Formula  System  Method  Remark  Result
Br-substituted H/4H-SiC(0001) (one H atop each outermost Si, 9.2 H per nm² replaced)  reaction H(surface) + 1/2 Br2(g) → Br(surface) + 1/2 H2(g), A = 0.98 nm² per surface cell  HSE06//r2SCAN+rVV10  r2SCAN+rVV10 missed its lab check on metals; a rebuilt layer, which a real surface needn't reach; on the hexagonally stacked one of this polytype's two terraces  average reaction energy from zero to this coverage -0.58 eV
Br-adsorbed Si(111) (θ = 1.3 Br/nm², clean starting surface: 2×2 with adatoms and rest atoms)  reaction Br(g) → Br(surface), A = 1.53 nm² per surface cell  rev-vdW-DF2//r2SCAN+rVV10  r2SCAN+rVV10 missed its lab check on metals  average reaction energy from zero to this coverage -3.42 eV
initially bare Nb(110), after adsorbing 13.0 I per nm²  reaction 1/2 I2(g) → I(surface), 0.92 nm² cell  rev-vdW-DF2//r2SCAN+rVV10  r2SCAN+rVV10 missed its lab check; a rebuilt layer, which a real surface needn't reach  average reaction energy from zero to this coverage -1.58 eV; coverage-averaged reaction energy, 9.8 nm⁻² → this coverage -0.46 eV
Br/Al(100) with 9.4 Br atoms nm⁻² adsorbed on the originally clean surface  reaction 1/2 Br2(g) → Br(surface), A = 1.27 nm² per surface cell  r2SCAN+rVV10  this method missed its lab check; a rebuilt layer, which a real surface needn't reach  average reaction energy from zero to this coverage -1.98 eV; coverage-averaged reaction energy, 6.3 nm⁻² → this coverage -1.88 eV
initially bare bixbyite Y2O3(111), after replacing 3.1 O per nm² by S  reaction O(surface) + H2S(g) → S(surface) + H2O(g), 1.94 nm² cell  r2SCAN+rVV10  not checked against measurements  average reaction energy from zero to this coverage -0.07 eV; coverage-averaged reaction energy, 1.5 nm⁻² → this coverage 0.10 eV
initially unpassivated ZrN(100) with iodine adsorbed to an areal density of 4.8 atoms/nm²  reaction 1/2 I2(g) → I(surface), A = 0.84 nm² per surface cell  rev-vdW-DF2//r2SCAN+rVV10  not checked against measurements  average reaction energy from zero to this coverage -2.17 eV; coverage-averaged reaction energy, 2.4 nm⁻² → this coverage -2.00 eV
Ge(110):H (1 ML H on the top Ge atoms) after adsorption of 17.7 O per nm²  reaction 1/2 O2(g) → O(surface), A = 1.36 nm² per surface cell  HSE06//r2SCAN+rVV10  r2SCAN+rVV10 missed its lab check on metals; a rebuilt layer, which a real surface needn't reach  average reaction energy from zero to this coverage -2.56 eV; coverage-averaged reaction energy, 8.8 nm⁻² → this coverage -2.49 eV
bare ZrO2(001) (monoclinic, rearranged, 5.6 O replaced per nm², 2 Br added per O removed)  reaction O(surface) + 2 HBr(g) → 2 Br(surface) + H2O(g), A = 1.07 nm² per surface cell  rev-vdW-DF2//r2SCAN+rVV10  not checked against measurements; a rebuilt layer, which a real surface needn't reach  average reaction energy from zero to this coverage -1.09 eV; coverage-averaged reaction energy, 2.8 nm⁻² → this coverage -0.51 eV
initially bare α-quartz SiO2(0001), closed by siloxane bridges, after replacing 3.5 O per nm² by S  reaction O(surface) + H2S(g) → S(surface) + H2O(g), A = 1.44 nm² per surface cell  r2SCAN+rVV10  not checked against measurements  average reaction energy from zero to this coverage 1.43 eV; coverage-averaged reaction energy, 2.8 nm⁻² → this coverage 1.28 eV
initially bare (110)-oriented rutile SnO2 after a surface uptake of 0.8 × 10¹⁴ HBr/cm²  reaction HBr(g) → HBr(surface, split or whole), A = 1.29 nm² per surface cell  rev-vdW-DF2//r2SCAN+rVV10  not checked against measurements; sensitive to the slab's thickness  average reaction energy from zero to this coverage -2.26 eV
H/β-Si3N4(0001) (reconstructed, no other adsorbates, H coverage 12.0 nm⁻²)  reaction H(g) → H(surface), A = 1.50 nm² per surface cell  r2SCAN+rVV10  not checked against measurements; a rebuilt layer, which a real surface needn't reach; its edge-sharing tetrahedra may be unusually reactive  average reaction energy from zero to this coverage -3.63 eV
MgO(111) (hydroxylated, initial bridging OH: 13.1 nm⁻², HCl adsorbed: 8.7 nm⁻²)  reaction HCl(g) → HCl(surface, split or whole), A = 0.92 nm² per surface cell  rev-vdW-DF2//r2SCAN+rVV10  not checked against measurements; a rebuilt layer, which a real surface needn't reach  average reaction energy from zero to this coverage -0.75 eV; coverage-averaged reaction energy, 6.6 nm⁻² → this coverage -0.60 eV
F/Cu(100) with 7.9 F atoms nm⁻² adsorbed on the originally clean surface  reaction 1/2 F2(g) → F(surface), A = 1.01 nm² per surface cell  r2SCAN+rVV10  this method missed its lab check  average reaction energy from zero to this coverage -3.26 eV; coverage-averaged reaction energy, 3.9 nm⁻² → this coverage -3.21 eV
initially bare Ru(10-10), after adsorbing 13.1 I per nm²  reaction I(g) → I(surface), 0.92 nm² cell  RPBE//r2SCAN+rVV10  r2SCAN+rVV10 missed its lab check; a rebuilt layer, which a real surface needn't reach; its electronic state is in doubt; r2SCAN+rVV10's magnetism here may be an artefact  average reaction energy from zero to this coverage -1.60 eV
initially unpassivated InP(110) with iodine adsorbed to an areal density of 2.7 atoms/nm²  reaction HI(g) → I(surface) + 1/2 H2(g), A = 1.47 nm² per surface cell  r2SCAN+rVV10  this method missed its lab check on metals; a rebuilt layer, which a real surface needn't reach  average reaction energy from zero to this coverage -1.40 eV
HF-adsorbed fluorinated w-ZnO(10-10) (rearranged, with surface F, 1.5 HF/nm²)  reaction HF(g) → HF(surface, split or whole), A = 1.34 nm² per surface cell  rev-vdW-DF2//r2SCAN+rVV10  not checked against measurements; a rebuilt layer, which a real surface needn't reach  average reaction energy from zero to this coverage -0.66 eV; coverage-averaged reaction energy, 0.7 nm⁻² → this coverage -0.70 eV